DFT results

DFT-r2SCAN run on N diffusion along the Σ7 (321)[-111] symmetric tilt grain boundary in fcc Rh (remark: this method missed its lab check) finished: excess energy of N on a substitutional site over the most favorable N configuration there = 0.65 eV, excess energy of N on an interstitial site over the most favorable N configuration there = 0.00 eV
DFT-r2SCAN run on N diffusion along the (10-11)[1-210] symmetric tilt grain boundary in hcp Ru (remark: this method missed its lab check) finished: excess energy of N on a substitutional site over the most favorable N configuration there = 1.00 eV, excess energy of N on an interstitial site over the most favorable N configuration there = 0.00 eV